Q: What does HSE06//r2SCAN+rVV10 give for the removal of one surface atom as H2O(g) on initially clean amorphous HfO2 after adsorption of 2.5 HBr/nm² (1.20 nm^2 surface supercell) (remark: not checked against measurements; a rebuilt layer, which a real surface needn't reach; an upper bound; one patch of a glass that a learned potential made)?
A: The removal energy (at the easiest site found, with any ligands taken from the surface) is 1.25 eV.

Q: What does HSE06//r2SCAN+rVV10 give for the removal of one surface atom as NH3(g) on OH/H2O-terminated GaN(0001) (3:1, one ligand on every top Ga) after HF adsorption at 5.7 nm⁻² (1.05 nm^2 surface supercell) (remark: not checked against measurements; a rebuilt layer, which a real surface needn't reach; an upper bound; the polar slab has an unscreened field; the starting surface has a lower form)?
A: The removal energy (at the easiest site found, with any ligands taken from the surface) is 1.88 eV.

Q: What does RPBE//r2SCAN+rVV10 give for the removal of one surface atom as ZnF2(g) on hydroxylated wurtzite ZnO(0001) carrying 5.6 μ-OH per nm², after 7.4 HF per nm² were adsorbed (1.08 nm^2 surface supercell) (remark: not checked against measurements; a rebuilt layer, which a real surface needn't reach; an upper bound; the polar slab has an unscreened field)?
A: The removal energy (at the easiest site found, with any ligands taken from the surface) is 1.83 eV.

Task: estimate the r2SCAN+rVV10 result for the removal of one surface atom as MgF2(g) on initially bare MgO(100) after substitution of 0.7 O per nm², each by 2 F (1.41 nm^2 surface supercell) (remark: not checked against measurements; an upper bound).
Answer: removal energy (at the easiest site found, with any ligands taken from the surface) 6.91 eV

Task: estimate the rev-vdW-DF2//r2SCAN+rVV10 result for the removal of one surface atom as TiCl(g) on initially clean TiN(100) after adsorption of 11.2 Cl atoms per nm² (0.71 nm^2 surface supercell) (remark: not checked against measurements; a rebuilt layer, which a real surface needn't reach; an upper bound).
Answer: removal energy (at the easiest site found, with any ligands taken from the surface) 7.03 eV

Task: estimate the rev-vdW-DF2//r2SCAN+rVV10 result for the removal of one surface atom as GeBr2(g) on initially bare Ge(100), with buckled dimers (p(2×2)), after adsorbing 9.4 Br per nm² (1.28 nm² cell) (remark: not checked against measurements; a rebuilt layer, which a real surface needn't reach; an upper bound).
Answer: removal energy (at the easiest site found, with any ligands taken from the surface) 0.67 eV

Task: estimate the rev-vdW-DF2//r2SCAN+rVV10 result for the removal of one surface atom as CuI(g) on bare Cu(100) following iodine adsorption, 11.8 × 10¹⁴ cm⁻² I added (1.01 nm^2 surface supercell) (remark: not checked against measurements; a rebuilt layer, which a real surface needn't reach; an upper bound; r2SCAN+rVV10's magnetism here may be an artefact).
Answer: removal energy (at the easiest site found, with any ligands taken from the surface) 2.19 eV

Q: What does HSE06//r2SCAN+rVV10 give for the removal of one surface atom as SCl2(g) on monolayer MoS2 with Cl_S substitutions at a density of 5.7 nm⁻² (1.40 nm^2 surface supercell) (remark: not checked against measurements; a rebuilt layer, which a real surface needn't reach; an upper bound)?
A: The removal energy (at the easiest site found, with any ligands taken from the surface) is 7.41 eV.

Q: What does HSE06//r2SCAN+rVV10 give for the removal of one surface atom as GeBr(g) on Si0.5Ge0.5(100)-(2×1), with one H on each dimer atom, after replacing 6.5 H per nm² by Br (1.23 nm² cell) (remark: not checked against measurements; an upper bound; one random arrangement of the alloy)?
A: The removal energy (at the easiest site found, with any ligands taken from the surface) is 4.78 eV.

Q: What does rev-vdW-DF2//r2SCAN+rVV10 give for the removal of one surface atom as W(g) on initially bare W(110), after adsorbing 10.6 F per nm² (0.85 nm² cell) (remark: not checked against measurements; an upper bound)?
A: The removal energy (at the easiest site found, with any ligands taken from the surface) is 8.78 eV.

Q: What does rev-vdW-DF2//r2SCAN+rVV10 give for the removal of one surface atom as H2O(g) on rearranged form of amorphous InGaZnO4 with OH, after adsorbing 1.7 HCl per nm² (1.16 nm² cell) (remark: not checked against measurements; a rebuilt layer, which a real surface needn't reach; an upper bound; one patch of a glass that a learned potential made)?
A: The removal energy (at the easiest site found, with any ligands taken from the surface) is 0.95 eV.

Task: estimate the rev-vdW-DF2//r2SCAN+rVV10 result for the removal of one surface atom as Al(g) on initially bare Al(110), after adsorbing 13.3 O per nm² (0.90 nm² cell) (remark: not checked against measurements; a rebuilt layer, which a real surface needn't reach; an upper bound).
Answer: removal energy (at the easiest site found, with any ligands taken from the surface) 4.04 eV

Task: estimate the RPBE//r2SCAN+rVV10 result for the removal of one surface atom as H2O(g) on restructured a-Al2O3 with OH groups after adsorption of 3.6 HF molecules per nm² (1.11 nm^2 surface supercell) (remark: not checked against measurements; a rebuilt layer, which a real surface needn't reach; an upper bound; one patch of a glass that a learned potential made).
Answer: removal energy (at the easiest site found, with any ligands taken from the surface) 0.24 eV

Q: What does rev-vdW-DF2//r2SCAN+rVV10 give for the removal of one surface atom as CH(g) on initially bare diamond(100), with symmetric dimers (2×1), after adsorbing 2.0 H per nm² (1.01 nm² cell) (remark: not checked against measurements; an upper bound; its electronic state is in doubt; r2SCAN+rVV10's magnetism here may be an artefact)?
A: The removal energy (at the easiest site found, with any ligands taken from the surface) is 10.50 eV.

Q: What does rev-vdW-DF2//r2SCAN+rVV10 give for the removal of one surface atom as InF3(g) on F-substituted bixbyite In2O3(111) (initially bare, 3.4 O nm⁻² replaced, 2 F for each) (1.78 nm^2 surface supercell) (remark: not checked against measurements; a rebuilt layer, which a real surface needn't reach; an upper bound)?
A: The removal energy (at the easiest site found, with any ligands taken from the surface) is 5.33 eV.

Task: estimate the rev-vdW-DF2//r2SCAN+rVV10 result for the removal of one surface atom as Ru(g) on bare Ru(0001) following hydrogen adsorption, 7.9 × 10¹⁴ cm⁻² H added (0.76 nm^2 surface supercell) (remark: not checked against measurements; an upper bound).
Answer: removal energy (at the easiest site found, with any ligands taken from the surface) 8.74 eV

Task: estimate the rev-vdW-DF2//r2SCAN+rVV10 result for the removal of one surface atom as SiF2(g) on bare buckled-dimer Si(100), p(2×2) cell, following fluorine adsorption to 8.5 × 10¹⁴ cm⁻² (1.18 nm^2 surface supercell) (remark: not checked against measurements; a rebuilt layer, which a real surface needn't reach; an upper bound).
Answer: removal energy (at the easiest site found, with any ligands taken from the surface) 2.64 eV

Q: What does RPBE//r2SCAN+rVV10 give for the removal of one surface atom as NH3(g) on initially clean AlN(10-10) after adsorption of 19.4 H atoms per nm² (0.93 nm^2 surface supercell) (remark: not checked against measurements; a rebuilt layer, which a real surface needn't reach; an upper bound)?
A: The removal energy (at the easiest site found, with any ligands taken from the surface) is 0.09 eV.

Task: estimate the r2SCAN+rVV10 result for the removal of one surface atom as H2O(g) on (101) surface of anatase TiO2, initially clean, following adsorption of 1.7 HF nm⁻² (1.16 nm^2 surface supercell) (remark: not checked against measurements; an upper bound).
Answer: removal energy (at the easiest site found, with any ligands taken from the surface) 1.70 eV

Task: estimate the RPBE//r2SCAN+rVV10 result for the removal of one surface atom as H2O(g) on initially bare monoclinic ZrO2(-111), after adsorbing 6.8 HCl per nm² (1.33 nm² cell) (remark: not checked against measurements; a rebuilt layer, which a real surface needn't reach; an upper bound).
Answer: removal energy (at the easiest site found, with any ligands taken from the surface) 0.70 eV

Q: What does r2SCAN+rVV10 give for the removal of one surface atom as GaBr3(g) on hydroxylated β-Ga2O3(010) surface (5.8 terminal OH nm⁻², 5.8 bridging OH nm⁻²) after substitution of Br for 8.7 OH nm⁻² (1.37 nm^2 surface supercell) (remark: not checked against measurements; a rebuilt layer, which a real surface needn't reach; an upper bound)?
A: The removal energy (at the easiest site found, with any ligands taken from the surface) is 1.15 eV.

Task: estimate the HSE06//r2SCAN+rVV10 result for the removal of one surface atom as Ga(g) on adsorbate-free GaAs(110) (1.35 nm^2 surface supercell) (remark: not checked against measurements; an upper bound).
Answer: removal energy (at the easiest site found, with any ligands taken from the surface) 4.70 eV

Q: What does r2SCAN+rVV10 give for the removal of one surface atom as TiCl(g) on rearranged form of bare C54-TiSi2(001), after adsorbing 7.7 Cl per nm² (1.57 nm^2 surface supercell) (remark: not checked against measurements; a rebuilt layer, which a real surface needn't reach; an upper bound)?
A: The removal energy (at the easiest site found, with any ligands taken from the surface) is 6.07 eV.

Task: estimate the HSE06//r2SCAN+rVV10 result for the removal of one surface atom as H2O(g) on rearranged configuration of F-bearing a-SiO2 after HF adsorption at 2.8 molecules/nm² (1.45 nm^2 surface supercell) (remark: not checked against measurements; a rebuilt layer, which a real surface needn't reach; an upper bound; one patch of a glass that a learned potential made).
Answer: removal energy (at the easiest site found, with any ligands taken from the surface) 0.38 eV